the product complex of the gas-phase silylation Rh(C2H4)2(acac) + Si2H6 → Rh(C2H4)2(SiH3) + SiH3OC(CH3)(CHC(CH3)(O)) (singlet; acac: acetylacetonate) was studied in ωB97X-D3(BJ), where its MBO(Rh–H) for the longer additional inter-reactant bond equals 0.32 and its Hirshfeld charge of the first reactant fragment equals 0.17 e.